First-principles data

Al/F co-substituted TiO2 (α-PbO2 type, 8 f.u., 1 Al replacing Ti and 1 F replacing O), lowest arrangement found, stress-free by HSE06 on r2SCAN+rVV10 geometries (remark: the same calculation in r2SCAN+rVV10 missed its lab check; these methods wrongly put other TiO2 phases below rutile; the α-PbO2-type cell's phonons weren't tested) -> total-energy difference (this phase minus rutile) 11.1 meV per formula unit
α-PbO2-type TiO2 with 1 Lu and 1 Ta both substituting for Ti per 8 formula units, lowest arrangement found, stress-free by PBEsol (remark: the same calculation in r2SCAN+rVV10 missed its lab check; functionals give different forms of the α-PbO2-type cell; these methods wrongly put other TiO2 phases below rutile; the α-PbO2-type cell's phonons weren't tested) -> total-energy difference (this phase minus rutile) -48.5 meV per formula unit
anatase TiO2 with 3 Si for Ti in 8 formula units, one quasi-random cell, stress-free by r2SCAN+rVV10 (remark: this method missed its lab check; these methods wrongly put other TiO2 phases below rutile) -> total-energy difference (this phase minus rutile) 46.7 meV per formula unit
brookite TiO2 with 4 Ga for Ti and 2 O vacancies in 8 formula units, lowest arrangement found, stress-free by HSE06 on r2SCAN+rVV10 geometries (remark: the same calculation in r2SCAN+rVV10 missed its lab check; the rutile cell is probably only metastable; these methods wrongly put other TiO2 phases below rutile; the brookite cell's phonons weren't tested) -> total-energy difference (this phase minus rutile) -183.6 meV per formula unit
anatase TiO2 with 1 Pb for Ti and 1 O vacancy in 16 formula units, lowest arrangement found, stress-free by LDA (remark: the same calculation in r2SCAN+rVV10 missed its lab check; the rutile cell is partly reconstructed; the rutile cell can't hold a distortion that may lower it; these methods wrongly put other TiO2 phases below rutile) -> total-energy difference (this phase minus rutile) -32.0 meV per formula unit
anatase TiO2 with 1 Sc for Ti and 1 Ta for Ti in 16 formula units, lowest arrangement found, stress-free by LDA (remark: the same calculation in r2SCAN+rVV10 missed its lab check; these methods wrongly put other TiO2 phases below rutile) -> total-energy difference (this phase minus rutile) -27.8 meV per formula unit
anatase TiO2 supercell of 8 formula units with 1 N and 1 F substituting for O, lowest arrangement found, stress-free by LDA (remark: the same calculation in r2SCAN+rVV10 missed its lab check; these methods wrongly put other TiO2 phases below rutile) -> total-energy difference (this phase minus rutile) -29.9 meV per formula unit
C-substituted anatase TiO2 (1 C on Ti sites per 8 formula units), stress-free by HSE06 on r2SCAN+rVV10 geometries (remark: the same calculation in r2SCAN+rVV10 missed its lab check; these methods wrongly put other TiO2 phases below rutile) -> total-energy difference (this phase minus rutile) 0.7 meV per formula unit
Y/Cl co-substituted TiO2 (α-PbO2 type, 8 f.u., 2 Y replacing Ti and 2 Cl replacing O), lowest arrangement found, stress-free by HSE06 on r2SCAN+rVV10 geometries (remark: the same calculation in r2SCAN+rVV10 missed its lab check; the α-PbO2-type cell is probably only metastable; the α-PbO2-type cell is partly reconstructed; these methods wrongly put other TiO2 phases below rutile; the α-PbO2-type cell's phonons weren't tested) -> total-energy difference (this phase minus rutile) -86.8 meV per formula unit
α-PbO2-type TiO2 with 1 Y for Ti and 1 Ta for Ti in 16 formula units, lowest arrangement found, stress-free by PBEsol (remark: the same calculation in r2SCAN+rVV10 missed its lab check; the rutile cell can't hold a distortion that may lower it; these methods wrongly put other TiO2 phases below rutile; the α-PbO2-type cell's phonons weren't tested) -> total-energy difference (this phase minus rutile) -43.7 meV per formula unit
anatase TiO2 co-doped with 1 Sr on Ti and 2 F on O sites per 16 formula units, lowest arrangement found, stress-free by PBEsol (remark: the same calculation in r2SCAN+rVV10 missed its lab check; the rutile cell can't hold a distortion that may lower it; these methods wrongly put other TiO2 phases below rutile) -> total-energy difference (this phase minus rutile) -116.7 meV per formula unit
anatase TiO2 with 2 Ga for Ti and 1 O vacancy in 16 formula units, lowest arrangement found, stress-free by r2SCAN+rVV10 (remark: this method missed its lab check; these methods wrongly put other TiO2 phases below rutile) -> total-energy difference (this phase minus rutile) 18.7 meV per formula unit